DFT results

PET-OMat-S (machine-learned potential) gives Hf₂AlB₆ (hafnium aluminum boride) (P6/mmm) a bulk modulus of 210 GPa.
GGA-PBEsol predicts that the (100) surface of ScZn2Ga2 (I4/mmm) (7.8 Å film) (remark: doubtful) has a density of states within about 0.2 eV of the Fermi energy of 0.666 states/eV per atom.
r²SCAN predicts that a substitutional Si impurity at the Al site in BaAl₂Ti₂O₈ (barium aluminum titanium oxide) (P3̄) (1 in 4) has a net magnetic moment of the simulation cell (spin only) of 1 μ_B and a largest on-site spin moment of 0.573 μ_B.
r²SCAN gives the (100) surface of Pt-Ni-Zn compound Pt₂NiZn (I4/mmm) (3.9 Å film) a surface energy per unit area of 2.00 J/m2.